compound  symmetry  theory  result
Hf3RuCu2  P4/mmm  DFT (r2SCAN)  C11 255 GPa; C12 118 GPa; C13 116 GPa; C33 221 GPa; C44 62.9 GPa; C66 67.7 GPa
cubic Mg3 Rh3 Si8  F4̄3m, no. 216  DFT (r2SCAN)  C11 208 GPa; C12 83.5 GPa; C44 46.7 GPa
tetragonal Rh6 Sb1 V1  P4/mmm, no. 123  DFT (r2SCAN)  C11 388 GPa; C12 186 GPa; C13 178 GPa; C33 358 GPa; C44 137 GPa; C66 172 GPa
PdSnSe4  C2/m  r²SCAN+rVV10  C46 -6.6 GPa
hexagonal Au2 Zn3 Zr1  P6/mmm, no. 191  DFT (r2SCAN)  C11 220 GPa; C12 101 GPa; C13 86.4 GPa; C33 244 GPa; C44 49.0 GPa
trigonal Ni15 O24 Ti4  P3̄m1, no. 164  r²SCAN+U  C11 304 GPa; C12 141 GPa; C13 139 GPa; C33 299 GPa; C44 80.5 GPa; C14 -3.9 GPa
tetragonal Cu1 Fe1 Pd1 Pt1  I4̄m2, no. 119  DFT (r2SCAN)  C11 275 GPa; C12 148 GPa; C13 180 GPa; C33 244 GPa; C44 112 GPa; C66 103 GPa
hexagonal C2 Cu1 Ga1 V4  P6̄m2, no. 187  DFT (r2SCAN)  C11 338 GPa; C12 120 GPa; C13 124 GPa; C33 311 GPa; C44 90.4 GPa
monoclinic As1 Bi2 N1 Sr6  P2₁/c, no. 14  r²SCAN+rVV10  C44 24.0 GPa; C55 22.1 GPa; C66 25.6 GPa; C15 1.8 GPa; C25 1.1 GPa; C35 -4.3 GPa
Y3Ag4Al4  Immm  DFT (r2SCAN)  C44 52.0 GPa; C55 54.3 GPa; C66 54.3 GPa
tetragonal Ga1 S4 Sc8  I4/m, no. 87  DFT (r2SCAN)  C16 13.9 GPa
Ni4PdPt  C2/m  DFT (r2SCAN)  C46 -22.2 GPa
monoclinic Co2 La3 Si4  C2/m, no. 12  DFT (r2SCAN)  C44 49.4 GPa; C55 45.5 GPa; C66 71.6 GPa; C15 9.6 GPa; C25 7.4 GPa; C35 10.0 GPa
Sr2SiN2  Cmce  DFT (r2SCAN)  C44 40.2 GPa; C55 8.3 GPa; C66 44.5 GPa
monoclinic C3 Li1 N3 O3 Sr1  C2/c, no. 15  DFT (r2SCAN)  C46 8.3 GPa
orthorhombic Co1 Mg2 O8 V2  Cmce, no. 64  r²SCAN+U  C11 205 GPa; C12 66.0 GPa; C13 82.9 GPa; C22 233 GPa; C23 84.6 GPa; C33 215 GPa
tetragonal Au1 Pd1 Ti4  P4/mmm, no. 123  DFT (r2SCAN)  C11 227 GPa; C12 93.8 GPa; C13 134 GPa; C33 159 GPa; C44 89.9 GPa; C66 60.4 GPa
Sm3OsO7  Cmcm  DFT (r2SCAN)  C11 293 GPa; C12 112 GPa; C13 127 GPa; C22 198 GPa; C23 56.0 GPa; C33 306 GPa
monoclinic Ga1 Ge1 Pt2  P2₁/m, no. 11  DFT (r2SCAN)  C46 -1.8 GPa
tetragonal Cu1 Zn4  I4/m, no. 87  DFT (r2SCAN)  C16 -5.9 GPa
monoclinic Ca1 N2  C2/c, no. 15  DFT (r2SCAN)  C11 133 GPa; C12 49.4 GPa; C13 42.3 GPa; C22 126 GPa; C23 62.1 GPa; C33 126 GPa
tetragonal Ag4 Ga1 Sr2 Zn3  P4̄m2, no. 115  DFT (r2SCAN)  C11 90.7 GPa; C12 30.7 GPa; C13 55.7 GPa; C33 69.4 GPa; C44 21.4 GPa; C66 7.5 GPa
monoclinic Br1 C1 Gd1  C2/m, no. 12  r²SCAN+rVV10  C11 80.6 GPa; C12 15.6 GPa; C13 17.0 GPa; C22 104 GPa; C23 15.1 GPa; C33 39.0 GPa
BiPaO4  I41/amd  DFT (r2SCAN)  C11 339 GPa; C12 126 GPa; C13 116 GPa; C33 372 GPa; C44 48.2 GPa; C66 32.7 GPa
WSb2O6  P-1  DFT (r2SCAN)  C24 2.6 GPa; C25 1.3 GPa; C26 11.5 GPa; C34 -5.7 GPa; C35 -2.7 GPa; C36 -12.7 GPa
tetragonal As1 In2 Pd8  P4/mmm, no. 123  DFT (r2SCAN)  C11 211 GPa; C12 135 GPa; C13 136 GPa; C33 208 GPa; C44 69.2 GPa; C66 73.6 GPa
monoclinic In1 Te1  C2/m, no. 12  r²SCAN+rVV10  C44 16.9 GPa; C55 27.3 GPa; C66 23.1 GPa; C15 4.4 GPa; C25 -14.3 GPa; C35 5.1 GPa
triclinic Mn4 O24 P7  P1̄, no. 2  r²SCAN+U  C44 44.6 GPa; C55 36.5 GPa; C66 54.3 GPa; C14 -6.1 GPa; C15 -11.4 GPa; C16 7.8 GPa
Zr4GaSnN2  P-6m2  DFT (r2SCAN)  C11 255 GPa; C12 87.0 GPa; C13 108 GPa; C33 255 GPa; C44 102 GPa
tetragonal Hf1 Mg1 Y2  P4/mmm, no. 123  DFT (r2SCAN)  C11 94.6 GPa; C12 11.2 GPa; C13 41.7 GPa; C33 73.7 GPa; C44 49.3 GPa; C66 24.7 GPa
tetragonal Dy1 Fe1 Si1  P4/nmm, no. 129  DFT (r2SCAN)  C11 155 GPa; C12 53.0 GPa; C13 76.6 GPa; C33 131 GPa; C44 49.8 GPa; C66 84.6 GPa
Na3CaB5O10  P-1  DFT (r2SCAN)  C24 12.7 GPa; C25 3.3 GPa; C26 -2.3 GPa; C34 12.0 GPa; C35 19.8 GPa; C36 0.7 GPa